Computed values

| Crystal | Theory | Minimum bond length from adsorbed-species carbon to surface nickel [Å] | Longest C–H bond in the adsorbed species [Å] | d_C–C of the adsorbed species [Å] |
|---|---|---|---|---|
| CHCHCH adsorbed on the Ni(111) surface | rev-vdW-DF2 | 1.89 | 1.11 | 1.43 |